Calculated properties

Calculations on orthorhombic CFN (Imm2) (at 3 GPa) with LDA yield a CBM effective mass of 0.93 mₑ.
Calculations on CuAs2O4 (P42/mbc) (+1.5% biaxial strain in the (110) plane, other dimensions held) with rev-vdW-DF2 (remark: doubtful) yield a CBM effective mass of 2.50 mₑ.
With r²SCAN+D3(BJ), we obtain for cubic neon (Im-3m) (at 2 GPa) a CBM effective mass of 0.72 mₑ. In experiments on Ne (solid, Fm-3m) at ambient pressure, the electron mass is 0.5 m_e (from Wannier series of methyl iodide impurity, impurity absorption spectra).
Calculations on monoclinic LuBiH₂O₂S₂ (Pm) (on the lattice of YLuH2O2S2) with HSE06 yield a CBM effective mass of 0.42 mₑ.
With PBEsol, we obtain for monoclinic CaAlCl₅ (C2/c) a CBM effective mass of 0.76 mₑ.
Calculations on Pb2CaB6O12 (R-3) with PBEsol (remark: doubtful) yield a CBM effective mass of 1.94 mₑ.
Calculations on ScTa3O9 (Pnma) with PBEsol yield a CBM effective mass of 1.09 mₑ.
With r²SCAN+rVV10+SOC, we obtain for hexagonal ScInS₂ (P6₃/mmc) (+1% biaxial strain in the (10-10) plane, other dimensions held) a CBM effective mass of 0.43 mₑ.
With WC, we obtain for ScInPbCl6 (P312) (remark: doubtful) a CBM effective mass of 2.76 mₑ.
With LDA, we obtain for triclinic C₁₀H₁₀Br₂N₂ (P-1) (at 4 GPa) a CBM effective mass of 1.99 mₑ.
With AK13, we obtain for CsNa2Cl3 (P-3m1) a CBM effective mass of 1.04 mₑ.
With r²SCAN, we obtain for rhombohedral ordered W₀.₅Mo₀.₅O₃ (R3m) (-1% biaxial strain in the (0001) plane) a CBM effective mass of 0.79 mₑ.
With r²SCAN, we obtain for hexagonal yttrium fluoroselenide (P6₃/mmc) a CBM effective mass of 0.61 mₑ.
With LDA+U, we obtain for monoclinic Mg₂HgSe₂Te (Cm) a CBM effective mass of 0.12 mₑ.
With r²SCAN, we obtain for Ba3SrGe2O8 (Amm2) (+1.5% shear strain between [100] and [010]) a CBM effective mass of 0.43 mₑ.
Calculations on monoclinic BaCdTiSe₄ (P2₁/m) (+2% biaxial strain in the (100) plane) with EV93 (remark: doubtful) yield a CBM effective mass of 2.85 mₑ.